{"compound": "La₅Sn₃Br", "space_group": "P6₃/mcm", "system": "neutral Br vacancy defect, 36 atoms/cell", "method": "r²SCAN+SOC", "D(E) averaged from about 0.4 eV below to about 0.4 eV above EF [states/eV per atom]": 0.817}
{"compound": "permingeatite (Cu₃SbSe₄)", "method": "r2SCAN", "D(E) averaged from about 0.4 eV below to about 0.4 eV above EF [states/eV per atom]": 0.333}
{"compound": "LaSnBi₂", "space_group": "C2/m", "method": "HSE06", "D(E) averaged from about 0.4 eV below to about 0.4 eV above EF [states/eV per atom]": 0.518}
{"compound": "ZrNb3Ti2Ge4", "space_group": "Amm2", "method": "TPSS", "D(E) averaged from about 0.4 eV below to about 0.4 eV above EF [states/eV per atom]": 0.450}
{"compound": "Ru₇Ge₂Si₅", "space_group": "P4/mmm", "method": "LDA", "D(E) averaged from about 0.4 eV below to about 0.4 eV above EF [states/eV per atom]": 0.187}
{"compound": "B2 MnPd", "space_group": "Pm-3m", "system": "Nb substituting for Pd, 1 in 16", "method": "BEEF-vdW", "D(E) averaged from about 0.4 eV below to about 0.4 eV above EF [states/eV per atom]": 0.669, "spin polarization ratio near the Fermi energy [%]": -0.76, "cell spin magnetic moment [μB]": 2.15, "largest atomic spin magnetic moment [μB]": 3.957}
{"compound": "Sc₂IrPt", "space_group": "Cmmm", "system": "neutral Ir vacancy defect, 32 atoms/cell", "method": "PBEsol", "D(E) averaged from about 0.4 eV below to about 0.4 eV above EF [states/eV per atom]": 0.525}
{"compound": "rock salt yttrium monoselenide", "method": "vdW-DF3-opt2", "D(E) averaged from about 0.4 eV below to about 0.4 eV above EF [states/eV per atom]": 0.478}
{"compound": "Pd2Ni3GeSi3", "space_group": "Amm2", "method": "HSE06", "D(E) averaged from about 0.4 eV below to about 0.4 eV above EF [states/eV per atom]": 0.258}
{"compound": "V₆SnGe", "space_group": "Pm3̄", "method": "vdW-DF3-opt1", "D(E) averaged from about 0.4 eV below to about 0.4 eV above EF [states/eV per atom]": 1.347}
{"compound": "BaRu₂Ge₂", "space_group": "Fddd", "method": "HISS", "D(E) averaged from about 0.4 eV below to about 0.4 eV above EF [states/eV per atom]": 0.171}
{"compound": "Zr₄VCN₄", "space_group": "Cm", "system": "Zr-site Hf (site 4 of 4), substitution level 1/12", "method": "OFR2", "D(E) averaged from about 0.4 eV below to about 0.4 eV above EF [states/eV per atom]": 0.403}
{"compound": "Mo5RuPtAl", "space_group": "Pmm2", "system": "Ni substituting for Pt, 1 in 4", "method": "r²SCAN+rVV10", "D(E) averaged from about 0.4 eV below to about 0.4 eV above EF [states/eV per atom]": 0.591}
{"compound": "La₆GeBi₂Te₃", "space_group": "C2/m", "system": "neutral La interstitial, 36 atoms/cell", "method": "rev-vdW-DF2", "D(E) averaged from about 0.4 eV below to about 0.4 eV above EF [states/eV per atom]": 0.443}
{"compound": "Ni₆CuIn₅", "space_group": "P6̄m2", "system": "In-site Cd (site 2 of 4), substitution level 1/15", "method": "r2SCAN", "D(E) averaged from about 0.4 eV below to about 0.4 eV above EF [states/eV per atom]": 0.555}
{"compound": "nickel aluminum oxide", "space_group": "I4₁/amd", "system": "Al-site Hf, substitution level 1/8", "method": "r2SCAN", "remark": "doubtful: the cell isn't fully relaxed", "D(E) averaged from about 0.4 eV below to about 0.4 eV above EF [states/eV per atom]": 0.186, "spin polarization ratio near the Fermi energy [%]": -100, "cell spin magnetic moment [μB]": 7, "largest atomic spin magnetic moment [μB]": 1.584}
{"compound": "Hf₂PdSi₂", "space_group": "P4/mbm", "system": "Hf-site Ti, substitution level 1/12", "method": "SG4", "D(E) averaged from about 0.4 eV below to about 0.4 eV above EF [states/eV per atom]": 0.365}
{"compound": "InAu₂Bi", "space_group": "Pmmn", "system": "In-site Cd, substitution level 1/8", "method": "HSE06", "D(E) averaged from about 0.4 eV below to about 0.4 eV above EF [states/eV per atom]": 0.328}
{"compound": "Ta₅Pt₃", "space_group": "Cmmm", "method": "HSE06", "D(E) averaged from about 0.4 eV below to about 0.4 eV above EF [states/eV per atom]": 0.562}
{"compound": "HfMoCN", "space_group": "P31m", "system": "Mo-site Bi (3-fold site), substitution level 1/9", "method": "vdW-DF-cx", "D(E) averaged from about 0.4 eV below to about 0.4 eV above EF [states/eV per atom]": 0.325}
{"compound": "WGeSi", "space_group": "P4mm", "system": "Al substituting for Si (next to 1 Ge, 4 Si and 5 W), 1 in 16", "method": "r2SCAN", "D(E) averaged from about 0.4 eV below to about 0.4 eV above EF [states/eV per atom]": 0.183}
{"compound": "BaAgO2", "space_group": "P4/mmm", "system": "neutral Ba vacancy, 32-atom cell", "method": "WC", "D(E) averaged from about 0.4 eV below to about 0.4 eV above EF [states/eV per atom]": 0.665}
{"compound": "Ru2PtCuAl2", "space_group": "P4/mmm", "system": "Ag substituting for Pt, 1 in 4", "method": "MS-PBEl", "D(E) averaged from about 0.4 eV below to about 0.4 eV above EF [states/eV per atom]": 0.796}
{"compound": "alpha-stannous oxide", "system": "Sn-site Co, substitution level 1/16", "method": "LDA", "D(E) averaged from about 0.4 eV below to about 0.4 eV above EF [states/eV per atom]": 0.198, "spin polarization ratio near the Fermi energy [%]": -55.42, "cell spin magnetic moment [μB]": 2.835, "largest atomic spin magnetic moment [μB]": 2.275}
{"compound": "MgLa₂YCo", "space_group": "P4/mmm", "system": "neutral Y vacancy defect, 30 atoms/cell", "method": "HISS", "D(E) averaged from about 0.4 eV below to about 0.4 eV above EF [states/eV per atom]": 0.864}
{"compound": "Zr2Ni4GaSb", "space_group": "C2/m", "method": "HSE06", "D(E) averaged from about 0.4 eV below to about 0.4 eV above EF [states/eV per atom]": 0.388}
{"compound": "HfZr2Ti5N8", "space_group": "R3m", "method": "HISS", "D(E) averaged from about 0.4 eV below to about 0.4 eV above EF [states/eV per atom]": 0.302}
{"compound": "hexagonal Sb₂Te", "system": "Sb-site Sc (site 1 of 3), substitution level 1/24", "method": "SCAN+rVV10", "remark": "doubtful", "D(E) averaged from about 0.4 eV below to about 0.4 eV above EF [states/eV per atom]": 0.291}
{"compound": "TiNiGe", "space_group": "P31m", "system": "neutral Ge vacancy defect (next to 3 Ni and 6 Ti), 27 atoms/cell", "method": "MS2", "D(E) averaged from about 0.4 eV below to about 0.4 eV above EF [states/eV per atom]": 0.756}
{"compound": "Fe4NiGa2", "space_group": "R-3m", "system": "neutral C interstitial, 28-atom cell", "method": "BLYP", "D(E) averaged from about 0.4 eV below to about 0.4 eV above EF [states/eV per atom]": 0.564, "spin polarization ratio near the Fermi energy [%]": -14.13, "largest atomic spin magnetic moment [μB]": 2.473}
{"compound": "BaSr₂Ag₆", "space_group": "P6/mmm", "system": "neutral Sr vacancy defect, 27 atoms/cell", "method": "HSE06", "D(E) averaged from about 0.4 eV below to about 0.4 eV above EF [states/eV per atom]": 0.327}
{"compound": "Ag₆ZnSn₂", "space_group": "Immm", "system": "neutral Zn-on-Ag antisite (11-fold site), 27 atoms/cell", "method": "r2SCAN", "D(E) averaged from about 0.4 eV below to about 0.4 eV above EF [states/eV per atom]": 0.299}